Within hybrid DFT (HSE06), an O vacancy with added F near the interface of nitrided SiO2 on the polar faces of 4H-SiC (Si-face (0001) 4H-SiC/nitrided a-SiO₂ interface 1, 0.9 Å on the SiO₂ side) (remark: one site in one model) is found to have a total spin magnetisation in charge state 0 of 1 Bohr magnetons, a length of the shortest bond formed by the F atom, with Si, charge state 0 of 1.579 angstrom, a net atomic charge on the F atom from IAO population analysis, charge state 0 of -0.54 e and a Hirshfeld spin moment of the Si atom carrying the most spin, charge state 0 of 0.58 Bohr magnetons.

near-interfacial O_i defect in an a-ZrO₂/a-Al₂O₃ stack (in amorphous ZrO₂, 2.7 Å away from interface 1, relaxed coordination 1 × Al + 1 × O in charge state +2 and 3 × Al in charge state -2) was studied in hybrid DFT (HSE06) (remark: one site in one model; the defect moves or rebonds away from this site), where its total spin magnetisation in charge state 0 equals 0.00 Bohr magnetons, its length of the shortest bond formed by the O atom, with Zr, charge state 0 equals 2.075 angstrom and its net atomic charge on the O atom from IAO population analysis, charge state 0 equals -0.79 e.

Within hybrid DFT (HSE06), an O vacancy with Mg in place of Hf beside it near the interface of amorphous HfO2 on amorphous In2O3 (0.6 Å deep in a-In₂O₃, measured from interface 1) (remark: one site in one model) is found to have a total spin magnetisation in charge state 0 of 0.00 Bohr magnetons.

an N vacancy near the interface of SiO2 on Si3N4 (model 2) (2.2 Å into the amorphous Si3N4 from interface 2, at a site bonded to 3 Si) was studied in hybrid DFT (HSE06) (remark: one site in one model), where its total spin magnetisation in charge state -1 equals 0.00 Bohr magnetons and its smallest Si-Si interatomic distance across the vacant site (charge state -1) equals 2.39 angstrom.

Si-rich a-SiN:H (13% H) containing one added Ni atom (charge -1 e, most stable site in each amorphous cell, cell-averaged) was studied in DFT (r2SCAN) (remark: the glass is a bond-switching model; charge or spin leaves the guest in some cells), where its net spin moment equals 1 Bohr magnetons.

Within hybrid DFT (HSE06), near-interfacial arsenic vacancy in the Al₂O₃/In₀.₅Ga₀.₅As(110) system (0.6 Å into the In0.5Ga0.5As from interface 1, the upper (110) face of In0.5Ga0.5As against Al2O3, at a site bonded to 1 Al + 2 Ga + 1 In) (remark: one site in one model) is found to have a total spin magnetisation in charge state 0 of 1 Bohr magnetons, a shortest Ga-In internuclear distance across the vacancy with the defect in charge state 0 of 2.99 angstrom and a Hirshfeld spin moment of the Ga atom carrying the most spin, charge state 0 of 0.19 Bohr magnetons.

Within hybrid DFT (HSE06), free-standing 2H-MoTe₂ monolayer with Ru at the Te site (remark: such sites, shapes and spins missed their lab check) is found to have a total magnetic moment (spin only) in charge state -1 of 1 Bohr magnetons, a distance from Ru to the nearest Mo atom, charge state q = -1 of 2.33 angstrom and a Bader (QTAIM) charge of the Ru atom, q = -1 of -0.33 e.

a-ZrO₂/a-SiO₂ interface with a nearby oxygen vacancy (3-coordinated site (all Zr) in amorphous ZrO₂, 1.3 Å away from interface 2) was studied in hybrid DFT (HSE06) (remark: one site in one model), where its total spin magnetisation in charge state 0 equals 0.00 Bohr magnetons and its smallest Zr-Zr interatomic distance across the vacant site (charge state 0) equals 3.11 angstrom.

Within hybrid DFT (HSE06), N on O's site with added F near the interface of amorphous SiO2 on amorphous InGaZnO4 (3.0 Å into the amorphous InGaZnO4 from interface 1) (remark: one site in one model; its depth differs with its charge) is found to have a total spin magnetisation in charge state +5 of 1 Bohr magnetons and a Hirshfeld spin moment of the N atom carrying the most spin, charge state +5 of 0.38 Bohr magnetons.

substitutional Cl on the Se sublattice next to an adjacent V_Se in the same Se sublayer of unsupported monolayer 2H-MoSe₂ was studied in hybrid DFT (HSE06) (remark: may be a broken-symmetry spin state; such sites, shapes and spins missed their lab check), where its total magnetic moment (spin only) in charge state 0 equals 1 Bohr magnetons.

a nitrogen dangling bond with two Si neighbours and one Ga neighbour plus an added H atom, near the interface of Si₃N₄ grown on the polar faces of Al₀.₂₅Ga₀.₇₅N (Al₀.₂₅Ga₀.₇₅N(0001) metal face/a-Si₃N₄ interface 1, 1.4 Å into the Si₃N₄) was studied in hybrid DFT (HSE06) (remark: one site in one model; the defect moves or rebonds away from this site), where its total spin magnetisation in charge state +1 equals 1 Bohr magnetons and its Hirshfeld spin moment of the N atom carrying the most spin, charge state +1 equals 0.62 Bohr magnetons.

near-interfacial N_i defect in an a-HfO₂/a-InGaZn₄O₇ stack (0.6 Å into the amorphous HfO2 from interface 2, bonded to 3 O at charge +5, bonded to 1 Hf + 1 In + 1 O + 1 Zn at charge -1) was studied in hybrid DFT (HSE06) (remark: one site in one model; the defect moves or rebonds away from this site), where its total spin magnetisation in charge state -1 equals 0.00 Bohr magnetons, its length of the shortest bond formed by the N atom, with O, charge state -1 equals 1.466 angstrom and its net atomic charge on the N atom from IAO population analysis, charge state -1 equals -0.77 e.

an N dangling bond (backed by three Ga) with Se in place of the N near the interface of SiO2 on the polar faces of GaN (1.0 Å into the GaN from interface 2, the N face, (000-1), of GaN against SiO2) was studied in hybrid DFT (HSE06) (remark: one site in one model), where its total spin magnetisation in charge state +1 equals 1 Bohr magnetons, its length of the shortest bond formed by the Se atom, with Ga, charge state +1 equals 2.421 angstrom, its net atomic charge on the Se atom from IAO population analysis, charge state +1 equals 0.19 e and its Hirshfeld spin moment of the Se atom carrying the most spin, charge state +1 equals 0.37 Bohr magnetons.

Within hybrid DFT (HSE06), Al substituting for Hf near the a-HfO₂/a-SiO₂ interface (7-coordinated site (all O) in amorphous HfO₂, 0.2 Å away from interface 2) (remark: one site in one model) is found to have a total spin magnetisation in charge state 0 of 1 Bohr magnetons, a length of the shortest bond formed by the Al atom, with O, charge state 0 of 1.732 angstrom, a net atomic charge on the Al atom from IAO population analysis, charge state 0 of 1.31 e and a Hirshfeld spin moment of the O atom carrying the most spin, charge state 0 of 0.46 Bohr magnetons.

Within hybrid DFT (HSE06), Ga on Hf's site near the interface of amorphous HfO2 on amorphous In3GaZn2O8 (1.4 Å into the amorphous HfO2 from interface 1, at a site bonded to 6 O) (remark: one site in one model) is found to have a total spin magnetisation in charge state 0 of 1 Bohr magnetons, a length of the shortest bond formed by the Ga atom, with O, charge state 0 of 1.869 angstrom, a net atomic charge on the Ga atom from IAO population analysis, charge state 0 of 1.06 e and a Hirshfeld spin moment of the O atom carrying the most spin, charge state 0 of 0.85 Bohr magnetons.

a Ga vacancy near the interface of pseudomorphic Al0.5Ga0.5N on GaN(0001) (1.0 Å into the Al0.5Ga0.5N from interface 2, the N face, (000-1), of GaN against Al0.5Ga0.5N, at a site bonded to 4 N) was studied in hybrid DFT (HSE06) (remark: one site in one model; the defect moves or rebonds away from this site), where its total spin magnetisation in charge state +2 equals 1 Bohr magnetons, its smallest N-N interatomic distance across the vacant site (charge state +2) equals 1.42 angstrom and its Hirshfeld spin moment of the N atom carrying the most spin, charge state +2 equals 0.59 Bohr magnetons.

an O vacancy with added N near the interface of amorphous SiO2 on β-Ga2O3(-201) (1.0 Å into the β-Ga2O3 from interface 1) was studied in hybrid DFT (HSE06) (remark: one site in one model; the passivant doesn't stay bonded at the defect), where its total spin magnetisation in charge state +4 equals 1 Bohr magnetons, its length of the shortest bond formed by the N atom, with O, charge state +4 equals 1.129 angstrom, its net atomic charge on the N atom from IAO population analysis, charge state +4 equals 0.15 e and its Hirshfeld spin moment of the N atom carrying the most spin, charge state +4 equals 0.55 Bohr magnetons.

a Ge dangling bond (backed by three Si) with N in place of the Ge near the interface of SiO2 on relaxed Si0.75Ge0.25(001) (0.6 Å into the Si0.75Ge0.25 from interface 2) was studied in hybrid DFT (HSE06) (remark: one site in one model), where its total spin magnetisation in charge state -1 equals 1 Bohr magnetons, its length of the shortest bond formed by the N atom, with Si, charge state -1 equals 1.655 angstrom, its net atomic charge on the N atom from IAO population analysis, charge state -1 equals -1.10 e and its Hirshfeld spin moment of the Si atom carrying the most spin, charge state -1 equals 0.45 Bohr magnetons.

Within hybrid DFT (HSE06), the Mo_W defect in freestanding single-layer 2H-WSe₂ at +2% biaxial strain (remark: such sites, shapes and spins missed their lab check) is found to have a total magnetic moment (spin only) in charge state 0 of 0.0 Bohr magnetons, a distance from Mo to the nearest Se atom, charge state q = 0 of 2.53 angstrom and a Bader (QTAIM) charge of the Mo atom, q = 0 of 1.04 e.

Within hybrid DFT (HSE06), near-interfacial O_i defect in an a-HfO₂/a-InGaZnO₄ stack (3.2 Å into the amorphous HfO2 from interface 2, bonded to 1 Hf + 1 O at charge +2, bonded to 1 Ga + 2 In + 1 Zn at charge -2) (remark: one site in one model; its depth differs with its charge) is found to have a total spin magnetisation in charge state +2 of 0.00 Bohr magnetons, a d(O–O), shortest bond of the O atom, q = +2 of 1.418 angstrom and a net atomic charge on the O atom from IAO population analysis, charge state +2 of -0.46 e.

Within RPBE-D3(0) on r2SCAN+rVV10 geometries, 1H-WS₂ monolayer (free-standing) with two nearest-possible S vacancies on opposite faces, plus one B atom (at the transition state for permeation) (remark: bonds of the sheet break open) is found to have a total magnetic moment of 1 Bohr magnetons.

Within hybrid DFT (HSE06), V_P near the interface of pseudomorphic In₀.₅Ga₀.₅P on GaAs(001) (distance into In₀.₅Ga₀.₅P from interface 1: 0.7 Å, first coordination shell of 3 Ga and 1 In) (remark: one site in one model) is found to have a total spin magnetisation in charge state -2 of 1 Bohr magnetons, a shortest Ga-In internuclear distance across the vacancy with the defect in charge state -2 of 2.75 angstrom and a Hirshfeld spin moment of the Ga atom carrying the most spin, charge state -2 of 0.28 Bohr magnetons.

Within hybrid DFT (HSE06), a Si vacancy with 4 added H atoms near the Si₃N₄/Si(001) interface (3.8 Å from interface 1 on the Si side) (remark: one site in one model) is found to have a total spin magnetisation in charge state 0 of 0.00 Bohr magnetons.

an added Sb atom in hydrogenated amorphous silicon carbide with 42% H (SiC:H) (charge state q = 0, arithmetic mean over cells) was studied in DFT (r2SCAN) (remark: the glass is a bond-switching model), where its total spin magnetic moment at the initial NEB endpoint equals 1 Bohr magnetons, its NN distance of Sb (initial state, IS, of the migration path) equals 2.03 angstrom and its elastic strain energy of the glass network at the start of migration equals 3.30 eV.

one H2 molecule on free-standing graphene with a divacancy rebuilt as three pentagons and three heptagons (chemisorbed, molecule dissociated) was studied in r2SCAN+rVV10 (remark: one such state, which may not be the lowest), where its total magnetic moment equals 0.00 Bohr magnetons.

an O vacancy near the interface of SiO2 on relaxed Si0.25Ge0.75(001) (1.5 Å into the amorphous SiO2 from interface 1, at a site bonded to 2 Si) was studied in hybrid DFT (HSE06) (remark: one site in one model), where its total spin magnetisation in charge state +1 equals 1 Bohr magnetons, its smallest Si-Si interatomic distance across the vacant site (charge state +1) equals 3.91 angstrom and its Hirshfeld spin moment of the Si atom carrying the most spin, charge state +1 equals 0.55 Bohr magnetons.

one B atom on free-standing monolayer h-BN with a four-atom hole (one B and its three neighbours) (at the transition state for permeation) was studied in r2SCAN+rVV10 (remark: bonds of the sheet break open; changing places with one of the sheet's atoms may be far easier), where its total magnetic moment equals 1 Bohr magnetons.

Within hybrid DFT (HSE06), interstitial Si near the interface of SiO2 on Si(001) (model 3) (2.3 Å into the amorphous SiO2 from interface 1, bonded to 2 O + 2 Si at charge +2, bonded to 3 Si at charge -2) (remark: one site in one model; the defect moves or rebonds away from this site; its depth differs with its charge) is found to have a total spin magnetisation in charge state +2 of 0.00 Bohr magnetons, a length of the shortest bond formed by the Si atom, with O, charge state +2 of 1.838 angstrom and a net atomic charge on the Si atom from IAO population analysis, charge state +2 of 0.79 e.

Within hybrid DFT (HSE06), interstitial H near the interface of Hf0.5Zr0.5O2/SiO2 on Si(001) (0.7 Å into the amorphous SiO2 from interface 2, the first interface of SiO2 with Hf0.5Zr0.5O2, bonded to 1 O at charge +1, bonded to 1 Hf + 1 Zr at charge -1) (remark: one site in one model) is found to have a total spin magnetisation in charge state +1 of 0.00 Bohr magnetons, a length of the shortest bond formed by the H atom, with O, charge state +1 of 0.967 angstrom and a net atomic charge on the H atom from IAO population analysis, charge state +1 of 0.43 e.

Within hybrid DFT (HSE06), F on N's site with added H near the interface of Al2O3 on GaN(0001) (d = 0.4 Å into GaN, interface 1: Ga-polar GaN(0001)/Al₂O₃) (remark: one site in one model) is found to have a total spin magnetisation in charge state +1 of 0.00 Bohr magnetons.

an interfacial As-vacancy–H complex in the coherently strained In₀.₅Ga₀.₅As/InP(001) heterostructure (d_int = 0.8 Å (in In₀.₅Ga₀.₅As, from interface #1)) was studied in hybrid DFT (HSE06) (remark: one site in one model), where its total spin magnetisation in charge state +1 equals 1 Bohr magnetons, its length of the shortest bond formed by the H atom, with Ga, charge state +1 equals 1.601 angstrom, its net atomic charge on the H atom from IAO population analysis, charge state +1 equals -0.13 e and its Hirshfeld spin moment of the In atom carrying the most spin, charge state +1 equals 0.23 Bohr magnetons.

interstitial H near the interface of amorphous HfO2 on monolayer MoS2 (0.4 Å into the monolayer MoS2 from interface 2, bonded to 1 O at charge +1, bonded to 1 S at charge -1) was studied in HSE06+D3(BJ) (remark: one site in one model), where its total spin magnetisation in charge state +1 equals 0.00 Bohr magnetons, its length of the shortest bond formed by the H atom, with O, charge state +1 equals 0.961 angstrom and its net atomic charge on the H atom from IAO population analysis, charge state +1 equals 0.36 e.